With DFT (r2SCAN), we obtain for B2 Ba2 O6 Sr1 (R-3m) a phonon cutoff frequency of 1327 1/cm, a highest zone-centre LO frequency of 1327 1/cm, an arithmetic mean of the phonon frequencies of 429 1/cm, a Debye temp. (from avg. phonon frequency) of 823 K, a width of the widest forbidden frequency range between phonon bands of 278 1/cm and a ZPVE of 79.8 meV atom⁻¹.